Simulation summary

formula, symmetry, theory, remark, ΔEf [eV atom⁻¹]
Al5 La1 Ni2, #71, r2SCAN, doubtful: it includes the strain energy of another functional's geometry, -0.64